crystal  system  functional  remark  energy gained as the hydroxylated monolayer bonds to the metal and releases H2 (positive if favorable) [J/m²]
Cu(111) under a methylated silica monolayer that faces it with 4 metal-bound oxygens per Si8O12 cell  simplified model of a low-permittivity dielectric  DFT (r2SCAN)  not checked against measurements; an idealized interface  0.139